Computed values

| Crystal | Case | Method | Remark | Result |
|---|---|---|---|---|
| (0001)-cut slab of B4 (wurtzite, P63mc) GaN with 6 cationic layers and vacuum on both sides | (2×2) surface cell, 1 N³⁻ per 35 Å² transferred from the negative to the positive polar face | r2SCAN+rVV10 | not checked against measurements | mean bond length in cation layer 1 (counted from the polarization's positive face) 1.965 Å; mean bond length in cation layer 2 (counted from the polarization's positive face) 1.952 Å; mean bond length in cation layer 3 (counted from the polarization's positive face) 1.948 Å; mean bond length in cation layer 4 (counted from the polarization's positive face) 1.947 Å; mean bond length in cation layer 5 (counted from the polarization's positive face) 1.944 Å; mean bond length in cation layer 6 (counted from the polarization's positive face) 1.884 Å |
| suspended 6-cation-layer-thick membrane cut parallel to the (010) plane of polar orthorhombic HfO₂ (Pmn2_1) | hkl in the 3.4 × 5.1 × 3.8 Å cell setting, 1 H₂O/26 Å² adsorbed on each face | r2SCAN+rVV10 | not checked against measurements | mean bond length in cation layer 1 (counted from the surface, mean of both faces) 2.133 Å; mean bond length in cation layer 2 (counted from the surface, mean of both faces) 2.118 Å; mean bond length in cation layer 3 (counted from the surface, mean of both faces) 2.127 Å |
| zb-ZnO (F-43m) (110) free-standing film of 10 cation layers | indices based on a 4.5 × 4.5 × 4.5 Å unit cell, 2×2 supercell, coverage of 6 H₂O per 58 Å² on each side | r2SCAN+rVV10 | not checked against measurements | mean bond length in cation layer 1 (counted from the surface, mean of both faces) 2.058 Å; mean bond length in cation layer 2 (counted from the surface, mean of both faces) 1.967 Å; mean bond length in cation layer 3 (counted from the surface, mean of both faces) 1.970 Å; mean bond length in cation layer 4 (counted from the surface, mean of both faces) 1.967 Å; mean bond length in cation layer 5 (counted from the surface, mean of both faces) 1.968 Å |